First-principles data

Q: What does DFT (LDA) give for GaAlN2 [C2/m]?
A: The CBM effective mass is 0.32 mₑ.

Task: estimate the DFT-PBEsol result for Cd3SbBr3 [Pm-3m] (-3.6% biaxial strain in the (111) plane, other dimensions held).
Answer: DOS within ~0.2 eV of EF 0.164 states/eV per atom, E(ε) − E(0) 26.74 meV atom⁻¹ and mean in-plane stress σ∥ (positive = tensile) -4.471 GPa

Q: What does DFT-PBEsol give for Pb3ZrHf2O9 [Cm] (remark: doubtful)?
A: The hole effective mass mh* harmonically averaged over directions is 0.826 mₑ.

Q: What does TASK give for Ba4AsS3 [Pm-3m] (+2.4% biaxial strain in the (111) plane)?
A: The DOS within ~0.2 eV of EF is 0.574 states/eV per atom.

Task: estimate the DFT-r2SCAN result for ordered FrBr0.2Cl0.2I0.6 [P1] (Cm order with 37% unlike pairs).
Answer: a-axis lattice constant 5.431 Å, unit-cell edge length b 9.378 Å, lattice parameter c 12.12 Å, density 4.748 g/cc and average nearest-neighbor distance 3.749 Å

Task: estimate the OFR2 result for AgNaIn2Se4 [I-42m].
Answer: CBM effective mass 0.12 mₑ

Q: What does DFT-PBEsol give for perovskite YGaO3 [Pnma]?
A: The CBM effective mass is 0.46 mₑ.

Q: What does WC give for a 2D form of SnSe (+6% biaxial strain in its plane)?
A: The E(ε) − E(0) is 50.99 meV atom⁻¹ and the avg. in-plane σ2D (tension > 0) is 2.460 N/m.